Computed values

Formula & System & observed & Functional & Spherically averaged electron mobility μ$_n$ (300 K) [cm2/V·s] & Electron mobility along the stress direction at room temperature [cm2/V·s] & Mean electron mobility transverse to the applied stress at room temperature [cm2/V·s] & μ$_h$ (300 K, directional average) [cm2/V·s] & μ$_h$ along the stress axis at room temperature [cm2/V·s] & Average μ$_h$ normal to the stress axis at room temperature [cm2/V·s] \\
\hline
zincblende aluminum arsenide & uniaxial [110] strain of -3% & unstrained AlAs (F-43m): hole mobility = 200 cm²/(V s) (291 K); unstrained AlAs (zincblende, F-43m): electron mobility = 280 cm²/(V s) (300 K) & PBEsol on HSE06 bands + SOC & 526.0 & 455.4 & 561.3 & 358.3 & 763.4 & 155.7 \\